Calculated properties

* V_O + H near the interface of a-La2O3 on a-SiO2, 6.1 angstroms inside the La2O3 (amorphous) from interface 1: r2SCAN (remark: one site in one model; a nearby site is lower; a lower state of another sort isn't counted; a lower structure may be missing; the passivant doesn't stay bonded at the defect; its depth differs with its charge; not checked against measurements) binding energy versus interstitial H 5.5 Å into amorphous La2O3, positive if bound, p-type limit with EF at the a-La2O3 VBM 0.24 eV